First-principles data

## underdense amorphous InGaZnO₄ of density 5.53 g/cm³, Zn atom (bonded to 4 O; 3.38 Å from the defect) at an O vacancy holding one H (charge -1; as H on metal; the missing O was bonded to 1 In and 2 Ga; nearest metals Ga at 1.6 Å, In at 2.3 Å, Ga at 2.6 Å, Zn at 3.5 Å and Ga at 3.5 Å)
LAK on r2SCAN geometries results
remark: such values missed their lab check; a learned potential made the glass; metals trap two of the electrons, and in HSE06 such forms are almost never as stable as charge +1; includes a lasting rearrangement of the glass
quadrupole coupling C_Q of ⁶⁷Zn: -16.1 MHz

## amorphous In-Zn-O with In:Zn = 1:3, Zn atom (bonded to 4 O; 3.54 Å from the defect) at interstitial H (charge +1; as a hydroxyl; nearest metals Zn at 2.5 Å, In at 2.6 Å, Zn at 2.6 Å, Zn at 2.6 Å and Zn at 2.6 Å)
HSE06 on r2SCAN geometries results
remark: such values missed their lab check; a learned potential made the glass
quadrupole coupling C_Q of ⁶⁷Zn: 17.8 MHz

## amorphous In-Ga-Zn oxide (In:Ga:Zn = 5:1:6), Zn atom (bonded to 4 O at 1.95 to 2.05 Å), defect-free, quenched sample 1
r2SCAN results
remark: such values missed their lab check; a learned potential made the glass
quadrupole coupling C_Q of ⁶⁷Zn: 21.1 MHz
field-gradient asymmetry η: 0.43

## amorphous In-Ga-Zn-O (In:Ga:Zn = 1:3:6), Zn atom (bonded to 4 O; 3.76 Å from the defect) (the lower in coupling of 2 such) at an O vacancy (charge 0; the missing O was bonded to 1 In, 1 Ga and 2 Zn; nearest metals Ga at 1.7 Å, Zn at 1.7 Å, Zn at 1.9 Å, In at 2.8 Å and Ga at 3.5 Å)
LAK on r2SCAN geometries results
remark: such values missed their lab check; a learned potential made the glass; the sign means little, as η is near 1
quadrupole coupling C_Q of ⁶⁷Zn: -13.8 MHz